Simulation summary

Hf3 N4 (R-3m) | DFT-r2SCAN (remark: without LO-TO splitting) | highest-frequency Γ mode without LO–TO splitting: 722 cm^-1